Within r2SCAN+D3(BJ), Sb4S3Te3 [#12] (+1% biaxial strain in the (001) plane) is found to have an atomic volume of 29.6 A^3/atom.
NiAs-type chromium arsenide was studied in r2SCAN meta-GGA, where its net magnetization equals 1.38 μB/atom. Measurements on CrAs (zincblende, F-43m) find a saturation moment per atom of 1.5 μB (film, 300 K, epitaxial on GaAs(001), field in plane, SQUID magnetometry).
Within DFT (PBE), TaNbO5 [#25] (-1% uniaxial strain along [001]) is found to have an a-axis lattice constant of 3.869 angstrom, a b of 7.505 angstrom, a unit-cell parameter c of 6.159 angstrom, a theoretical density of 6.571 g cm⁻³, an average nearest-neighbour interatomic distance of 1.938 angstrom and a shortest center-to-vertex distance in the O coordination polyhedron of 1.909 angstrom.
boron phosphide (BP) [#42] was studied in rev-vdW-DF2, where its a-axis lattice constant equals 3.214 angstrom, its b equals 7.346 angstrom, its unit-cell parameter c equals 5.552 angstrom, its theoretical density equals 2.118 g cm⁻³ and its average nearest-neighbour interatomic distance equals 1.852 angstrom. When BP (cubic, F-43m) is measured, the density is 2.9 g/cm³ (298 K).
Gd2AgGe3 [#69] was studied in PBE+U, where its atomic volume equals 22.0 A^3/atom.
Within rigid-ion Morse (force field), BaCaTi2O6 [#225] (+1% biaxial strain in the (110) plane) is found to have a lowest q = 0 optical phonon frequency ν_opt (minus sign if imaginary) of 49.12 cm^-1.
Within PW91, ZrSiC2 [#186] is found to have a CBM effective mass of 0.24 m_e.
Within DFT (PBE), KLiNb2O6 [#146] is found to have a lowest q = 0 optical phonon frequency ν_opt (minus sign if imaginary) of 35.18 cm^-1, an average high-frequency dielectric constant of 4.953, a long-wavelength index of refraction (isotropic average) of 2.225 and a Δn (ne − no) of -0.142.